Ra2Ba3Pb2Te4 (space group R-3m) was studied in HSE06 with spin-orbit coupling, where its calculated bandgap equals 0.37 eV.